Q: What does DFT (r2SCAN) give for Sr3Ga4O9(010) surface (P-1, triclinic) (outermost layer Sr, subsurface O, from the bulk band edges)?
A: The E_vac − E_VBM is 4.97 eV.

Q: What does DFT (r2SCAN) give for the (110) surface plane of SrAlO(BO3) (Pccn, orthorhombic) (outermost layer O, subsurface O and Al, from the bulk band edges)?
A: The E_vac − E_VBM is 7.43 eV.

Task: estimate the r2SCAN+U result for BaCoP2O7(010) surface (P-1, triclinic) (outermost layer O, subsurface O and O, from the bulk band edges).
Answer: E_vac − E_VBM 6.95 eV

Q: What does hybrid DFT (HSE06) give for the (110) surface of Cs2SnI6 (Fm-3m) (ending in half a plane of I over Cs2SnI2, from the bulk band edges)?
A: The E_vac − E_VBM is 6.57 eV.
Experiment gives Cs2SnI6 (Fm-3m) an ionisation energy of 5.92 eV (approximate value, X-ray photoelectron spectroscopy).

Task: estimate the hybrid DFT (HSE06) result for BaMg2(PO4)2(01-12) surface (R-3, rhombohedral) (outermost layer O, subsurface Mg, O and O, from the bulk band edges).
Answer: E_vac − E_VBM 7.43 eV

Q: What does hybrid DFT (HSE06) give for InSb2S4Cl(001) surface (C2/m, monoclinic) (outermost layer S, subsurface In, from the bulk band edges)?
A: The E_vac − E_VBM is 6.59 eV.

Task: estimate the DFT (r2SCAN) result for the (11-1) surface of Ba2SrMoO6 (C2/m) (ending in O over 2 Ba, from the bulk band edges).
Answer: E_vac − E_VBM 4.29 eV

Q: What does hybrid DFT (HSE06) give for LiTbSe2(10-14) surface (R-3m, rhombohedral) (outermost layer LiTbSe2, subsurface LiTbSe2, from the bulk band edges) (remark: 4f levels left out)?
A: The E_vac − E_VBM is 5.48 eV.